Compound, Symmetry, measured, Theory, Result
Ge2Pb4SSe4Te, Amm2, -, GGA-PBEsol, ρ 7.399 g/cc; average nearest-neighbor distance ⟨dNN⟩ 2.803 Å; unit-cell parameter a 5.992 Å; lattice constant b 5.995 Å; unit-cell edge length c 18.11 Å; Ge-site bond length averaged over the 6 nearest neighbours 2.950 Å
MnO, R-3m, "a = 4.45 Å (NaCl type, rhombohedrally distorted); MnO (Fm-3m): density = 5.39 g/cm³ (single crystal, 298 K)", GGA-PBEsol, ρ 5.662 g/cc; average nearest-neighbor distance ⟨dNN⟩ 2.184 Å; unit-cell parameter a 3.146 Å; unit-cell edge length c 7.284 Å; O-site bond length averaged over the 6 nearest neighbours 2.184 Å